Simulation summary

- c-elemental silicon, pair made of C at a substitutional site and Pt at a substitutional site, most stable geometry for each charge state: HSE minimum principal component of the elastic dipole tensor for q = 0 (positive = expansive) -23.6 eV, median of the three elastic dipole tensor eigenvalues for the defect with charge 0 (positive when the crystal tends to expand) -23.6 eV, maximum eigenvalue of the elastic dipole tensor Pij for q = 0 (positive = expansive) -4.7 eV
- alpha-aluminum(III) oxide (R-3c), substitutional Pt impurity at the Al site, charge 0, spin 1/2, about C1 symmetry, nucleus: Al with 6 O at 1.84 to 1.99 Å, 2.81 Å from the atom with the most spin: r²SCAN on HSE06 geometries (remark: the isotropic part lacks core polarization) ²⁷Al isotropic hyperfine coupling constant -5.99 MHz, ²⁷Al dipolar hyperfine coupling b (A∥ = a_iso + 2b) 0.59 MHz
- beta-gallium sesquioxide (C2/m), substitutional Ba impurity at the Ga site, tetrahedral Ga position, defect charge -1, defect conc. 1E20/cm³, carrier–phonon scattering omitted: HSE06 (partly with r²SCAN force constants) + T-matrix and Boltzmann transport (remark: the same calculation in r2SCAN missed its lab check on dopants that give free carriers; the defect's scattering is probably a little low) ⟨τph-def⁻¹⟩ at 1.5 THz 90 ns⁻¹, ⟨τph-def⁻¹⟩ at 2 THz 290 ns⁻¹, ⟨τph-def⁻¹⟩ at 3 THz 120 ns⁻¹, ⟨τph-def⁻¹⟩ at 4 THz 170 ns⁻¹, ⟨τph-def⁻¹⟩ at 6 THz 130 ns⁻¹
- elementary step SiIOC(CH3)(CHC(CH3)(O))(ads) → SiOC(CH3)(CHC(CH3)(O))(ads) + I(ads) on ScSi(010) with Sc/Si termination, indexed with axes c < a < b: optB88-vdW//rev-vdW-DF2 (remark: the same calculation in rev-vdW-DF2 missed its lab check) reaction barrier measured from the adsorbed reactant 0.06 eV
- amorphous HfO2 sandwiched between TaN(001) electrodes with 4.8 additional O atoms/nm², Hf atom (bonded to 6 O at 1.97 to 2.37 Å and 1 N at 2.19 Å; 2.2 Å from the defect's centre; 2.7 Å into the amorphous HfO2 from the electrode's outer plane) at an O vacancy (2.0 Å into the amorphous HfO2 from the electrode's outer plane) in a stack: r²SCAN ΔSCF (remark: atoms' shifts narrowly missed their lab check; one small model of the interface; the stack has a lower, rebuilt form; includes a wider rearrangement of the stack; atoms move off their sites; a final state screened by an electron from the metal, up to 1 eV under the poorly screened one; the oxide's binding energies are probably too high) Hf 4f core-level shift relative to the free HfF4 molecule (solid BE from EF, molecular BE from E_vac) -8.63 eV
- Y,Cl-codoped polar orthorhombic ZrO2 (Pca2₁) with Y on 3.12% of cation sites and Cl on 1.56% of anion sites, σ = 0, single SQS configuration, Zr31YO63Cl: LDA (remark: not checked against measurements) Hill-averaged bulk modulus 215 GPa, shear modulus G (VRH) 106 GPa
- SiH3–H bond-breaking step SiH4* → SiH3* + H* on Si-terminated CoSi2(111) with 6.3 CH2CHCH2 nm⁻² preadsorbed, lateral cell area: 1.12 nm²: harmonic transition-state theory on optB88-vdW//rev-vdW-DF2 (remark: the same calculation in rev-vdW-DF2 missed its lab check on clean surfaces' barriers; the surface itself rearranges; the layer rearranges into a higher form than its reference, and a lower one may exist; the barrier may be too high, as the path starts above the reactants' lowest state; the search may have missed a lower arrangement of the layer; the barrier may be too low, as DFT didn't follow the whole path) log10(k_rev/s⁻¹) at 300 °C, per site at unit coverages -2.1
- HCHO on F/Rh(111) at an F precoverage of 11.9 atoms/nm², lateral cell area: 1.01 nm²: rev-vdW-DF2 shortest O-Rh distance (adsorbate O, surface Rh) 2.07 Å, C–H bond length in the adsorbate 1.10 Å, C–O bond length in the adsorbate 1.23 Å
- fluorinated monoclinic ZrO2(-111), with 18.0 F per nm², ligand transfer F* + AlCl(CH3)2 → Cl* + AlF(CH3)2, which hands Cl to a top Zr atom (originally bonded to 5 F and 3 O; already with 1 Cl in place of as many F), 1.33 nm² cell: RPBE//r²SCAN+rVV10 (remark: not checked against measurements; the ligand ends on another atom; the starting surface has a lower form; the surface is metastable, as it has a lower form) reaction energy from the most stable bound state found to the separated products 0.52 eV
- bixbyite In2O3 (Ia-3), Se on O's site, charge +1, spin 1/2, about C1 symmetry, nucleus: In with 6 O at 2.11 to 2.27 Å, 4.48 Å from the atom with the most spin: PBEsol on HSE06 geometries (remark: this charge is never the stable one) e²Qq/h of ¹¹⁵In 133 MHz, spin-up minus spin-down electron count in the atom's Voronoi cell 0.008 electrons
- HfO2 (Pca21), Ta on Hf's site, charge 0, spin 1/2, about C1 symmetry, nucleus: Hf with 7 O at 2.04 to 2.26 Å, 3.38 Å from the atom with the most spin: HSE (remark: the electron may be partly the host's own) spin-up minus spin-down electron count in the atom's Voronoi cell 0.006 electrons, atomic d spin population ρd (PAW sphere) 0.005 electrons
- aqueous cleavage of the Si-Si bond of Si(OH)3-SiH2PH2 (a cluster model of phosphorus-doped silicon) by F⁻, extra explicit waters: 3, etchant: 1 M, mechanism: associative: LC-ωPBE-D3(BJ)/SMD//B3LYP-D4 (remark: this method missed its lab check) Gibbs free energy barrier at 25 °C (largest rise from the reactants or any preceding minimum) 67.5 kJ/mol, lg(k/s⁻¹) per bond from Eyring theory at 25 °C and c(etchant) = 1 mol/L 1.0
- reaction AlH3(N(CH3)3)* → AlH3* + N(CH3)3* on Al/Ni-terminated NiAl(110) precovered with 2.4 dmap per nm², 1.64 nm² cell, dmap: 1-dimethylamino-2-propoxide: r²SCAN+rVV10//rev-vdW-DF2 (remark: the same calculation in rev-vdW-DF2 missed its lab check on clean surfaces' barriers; the layer has a lower arrangement that the search missed; the barrier may be far too high, as the path may not begin at the reactant's lowest pose; the clean surface's cell may differ in width; the clean surface's value is doubtful) ETS(covered) − ETS(clean), both relative to the gas phase 0.11 eV
- the product complex of the gas-phase protolysis Co(Me-amd)2 + HCl → Co(Me-amd)Cl + HMe-amd, quartet; HMe-amd: N,N'-dimethylacetamidine, Me-amd: N,N'-dimethylacetamidinate: ωB97X-D3(BJ) interatomic distance R(Co-N) for the bond cleaved during the reaction 2.04 Å, cobalt-nitrogen bond order from Mayer analysis for the bond that the reaction breaks 0.49, interatomic distance R(H-Cl) for the bond cleaved during the reaction 2.16 Å, hydrogen-chlorine bond order from Mayer analysis for the bond that the reaction breaks 0.18, Co–Cl separation for the bond created by the reaction 2.25 Å, MBO(Co–Cl) for the bond formed during the reaction 0.73
- lead-doped 3C-SiC (F-43m) with [Pb_Si] = 7.6×10²⁰ cm⁻³ (1.56% of that sublattice), neutral dopants on a regular lattice, r2SCAN cell of the dopant-free crystal, SOC off: LAK on r²SCAN geometries (remark: not checked against measurements) doped-to-undoped conduction band velocity ratio at the filling level for one electron per dopant, corrected for supercell band folding 0.99, spectral weight of the unfolded conduction band at the hypothetical EF for n = N_dopant 98 %, Pb character of the CB (at EF for 1 e⁻ per dopant) 1.3 %, CB weight on replaced host atom (undoped, at EF for n = N_dopant) 1.2 %
- P adatom on Al(111): transition-state theory on RPBE with r²SCAN+rVV10's prefactor (remark: the same calculation in r2SCAN+rVV10 missed its lab check on barriers) single-path hopping rate in the most favorable direction at 25 °C 3e+06 s⁻¹, single-path hopping rate in the most favorable direction at 100 °C 5.4e+07 s⁻¹, single-path hopping rate in the most favorable direction at 250 °C 1.5e+09 s⁻¹, single-path hopping rate in the most favorable direction at 400 °C 9.6e+09 s⁻¹
- 2H-moly disulfide, pair made of a substitutional C impurity at the S site and a substitutional Re impurity at the Mo site, 2H polytype, at the measured lattice, charge 0, Cs symmetry, local vibrational mode: the 3rd highest of 3: GGA-PBEsol mode frequency (harmonic) 581 cm⁻¹
- SiH4* → SiH3* + H* on Co/Si-terminated CoSi(100) with 0.6 iPr-dad per nm², 1.56 nm² cell, iPr-dad: 1,4-diisopropyl-1,4-diazabutadiene: harmonic transition-state theory on optB88-vdW//rev-vdW-DF2 (remark: the same calculation in rev-vdW-DF2 missed its lab check on clean surfaces' barriers; an adsorbed state may be short-lived; the saddle has no imaginary mode on a rigid slab; the saddle is mainly another motion than the bond's breaking) 200 °C forward rate constant, log10(k/s⁻¹) 10.9, 300 °C forward rate constant, log10(k/s⁻¹) 11.1, 400 °C forward rate constant, log10(k/s⁻¹) 11.2
- uncovered (110) face of molybdenum, band of the symmetric Si-C stretch of CH3 bonded to Mo and Si (one mode per cell) at the reacting site after the step SiMe3(NMe2) → SiMe3* + NMe2*, A_cell = 1.1 nm²: r²SCAN+rVV10 (remark: the product may have lower forms) mean bond length ⟨r⟩ of the stretching bonds 1.921 Å, bond-parallel Cartesian force constant k∥ between the two bonded atoms 9.9 eV/Å²
- hydrogen interstitial in low-density a-InGaZnO4 with a density of 5.53 g cm⁻³: DD-PBE0 (remark: a learned potential made the glass; not checked against measurements; in r2SCAN it would probably ionise first at some sites) site-to-site standard deviation of the lowest H hopping barrier, metal-to-metal hops, q = -1 0.35 eV
- rutile tin(IV) oxide (P42/mnm), Fe at an interstitial site, in the energetically most favorable arrangement on its migration route: HSE (remark: the supercell may bias an open shell's anisotropy; not checked against measurements) min eig(Pij), elastic dipole tensor, q = +3, EF − E_VBM = 0 (positive for expansion) 7.6 eV, median eigenvalue of Pij for q = +3 and EF = Ev (positive = lattice expansion) 11.2 eV, P_max(q = +3, EF = E_VBM), largest eigenvalue of the elastic dipole tensor (positive = expansion) 19.6 eV
- [Rh(H2O)6]³⁺ + C3H4N2 ⇌ [Rh(C3H4N2)(H2O)5]³⁺ + H2O in water, ligand, in any protonation state: pyrazole: LC-ωPBE-D3(BJ)/SMD//B3LYP-D4 with no outer waters (remark: the same calculation in ωB97M-V/SMD missed its lab check; the method's mean absolute error on like measurements is 10.4 log units) log stability constant (log₁₀ K) at 25 °C 10.9
- Sn–N bond cleavage in SnF3-NHSn(OH)3 (a cluster model of an oxidized tin nitride surface) by HF in aqueous solution, with 3 extra explicit water molecules and 1 M etchant, route where the new group first attaches to the metal: ωB97M-V/SMD//B3LYP-D4 (remark: this method missed its lab check; includes the metal's uptake of water; the metal may hold too few waters; forms with a further bridge, which can be much lower, were left out) reactant complex (RC) electronic energy relative to infinitely separated reactants -241.2 kJ/mol, electronic energy change from the isolated reactants to the first TS (tin–fluorine bond formation and 2 hydrogen transfers) -172.8 kJ/mol, reaction intermediate electronic energy (bond not yet cleaved, incoming non-water group coordinated to the metal, zero at infinitely separated reactants) -280.0 kJ/mol, relative electronic energy of the product complex (separated reactants set to zero) -285.9 kJ/mol
- SiI3N(CH3)2_ads → SiI2N(CH3)2_ads + I_ads on silicon-terminated Mo5Si3(110): optB88-vdW//rev-vdW-DF2 (remark: not checked against measurements) reaction energy with each species adsorbed separately -1.88 eV